{"compound": "bare W(110) versus amorphous SiO2 with 4.1 OH per nm²", "system": "initial uptake of HfCl4 after the inhibitor dichlorodimethylsilane (100 Pa; a layer with a one-molecule gap in each cell wherever it stays), precursor at 10 Pa", "method": "transition-state theory on optB88-vdW//r2SCAN+rVV10 (no better than guessing on published processes)", "remark": "r2SCAN+rVV10 missed its lab check on sticking probabilities; first steps on ideal surfaces, not a film's selectivity; one patch of a glass that a learned potential made; the slab has a lower form; this approach missed its lab check on selectivity; uptake on W(110) may be too high", "log10 of the uptake rate ratio of W(110) to SiO2 at 150 °C": 0.0, "log10 of the uptake rate ratio of W(110) to SiO2 at 250 °C": 0.0, "log10 of the uptake rate ratio of W(110) to SiO2 at 350 °C": 2.0}